1. Gd-doped wurtzite GaN with Gd on 4.17% of cation sites, fully relaxed Ga46Gd2N48 supercell, one special quasi-random structure: DFT (LDA) (remark: not checked against measurements) longitudinal acoustic velocity along c (open circuit) 7.70 km/s
2. Zn and Hf co-doped wurtzite AlN (8.33% and 8.33% of cation sites, respectively), (0001) epitaxial film, -1% biaxial strain, alloy modeled by one Al40Zn4Hf4N48 SQS: DFT-PBEsol (remark: not checked against measurements) longitudinal acoustic velocity along c (open circuit) 8.93 km/s
3. Ca and Ta co-doped wurtzite AlN (25% and 12.5% of cation sites, respectively), fully relaxed Al30Ca12Ta6N48 supercell, one special quasi-random structure: DFT (LDA) longitudinal acoustic velocity along c (open circuit) 6.55 km/s
4. B-doped wurtzite GaN with B on 8.33% of cation sites, (0001) epitaxial film, +3% biaxial strain, alloy modeled by one Ga44B4N48 SQS: DFT-PBEsol (remark: not checked against measurements) longitudinal acoustic velocity along c (open circuit) 7.83 km/s
5. Y-doped wurtzite AlN with Y on 4.17% of cation sites, fully relaxed Al46Y2N48 supercell, one special quasi-random structure: DFT-r2SCAN longitudinal acoustic velocity along c (open circuit) 10.63 km/s
6. In-doped wurtzite AlN with In on 33.3% of cation sites, (0001) epitaxial film, +2% biaxial strain, alloy modeled by one Al32In16N48 SQS: DFT-r2SCAN (remark: not checked against measurements) longitudinal acoustic velocity along c (open circuit) 8.12 km/s
7. wurtzite AlN with Zn on 25% of the cation sites and Sn on 25% of the cation sites, stress-free, one quasi-random Al24Zn12Sn12N48 cell: DFT-r2SCAN longitudinal acoustic velocity along c (open circuit) 8.05 km/s
8. Mg and Si co-doped wurtzite AlN (8.33% and 8.33% of cation sites, respectively), (0001) epitaxial film, 0% biaxial strain, alloy modeled by one Al40Mg4Si4N48 SQS: DFT-PBEsol (remark: not checked against measurements) longitudinal acoustic velocity along c (open circuit) 10.59 km/s
9. ZnO (wurtzite), 0% biaxial strain in the (0001) plane of the film: DFT-PBEsol (remark: not checked against measurements) longitudinal acoustic velocity along c (open circuit) 6.37 km/s
10. Zn and Ti co-doped wurtzite AlN (8.33% and 8.33% of cation sites, respectively), (0001) epitaxial film, -2% biaxial strain, alloy modeled by one Al40Zn4Ti4N48 SQS: DFT-PBEsol (remark: not checked against measurements) longitudinal acoustic velocity along c (open circuit) 10.17 km/s
11. wz-AlN with Sc on 33.3% of all cation sites, ordered into alternate cation layers along c, variable-cell relaxation to zero stress, Al32Sc16N48 supercell: r²SCAN+rVV10 longitudinal acoustic velocity along c (open circuit) 9.07 km/s
12. wurtzite Al0.75Sc0.25N with O on 6.25% of the anion sites and compensating vacancies on 2.08% of the cation sites, stress-free, one quasi-random Al35Sc12N45O3 cell: DFT-HSE06 longitudinal acoustic velocity along c (open circuit) 9.36 km/s
13. Mg and Ge co-doped wurtzite GaN (8.33% and 8.33% of cation sites, respectively), fully relaxed Ga40Mg4Ge4N48 supercell, one special quasi-random structure: DFT-PBEsol (remark: not checked against measurements) longitudinal acoustic velocity along c (open circuit) 7.86 km/s
14. Fe-doped wurtzite AlN with Fe on 4.17% of cation sites, fully relaxed Al46Fe2N48 supercell, one special quasi-random structure: DFT-r2SCAN longitudinal acoustic velocity along c (open circuit) 10.95 km/s
15. wurtzite GaN with Zn on 2.08% of the cation sites and O on 2.08% of the anion sites, stress-free, one quasi-random Ga47ZnN47O cell: DFT-r2SCAN (remark: not checked against measurements) longitudinal acoustic velocity along c (open circuit) 8.09 km/s
16. Sc-doped wurtzite AlN with Sc on 8.33% of cation sites, (0001) epitaxial film, -3% biaxial strain, alloy modeled by one Al44Sc4N48 SQS: r²SCAN+rVV10 (remark: not checked against measurements) longitudinal acoustic velocity along c (open circuit) 11.20 km/s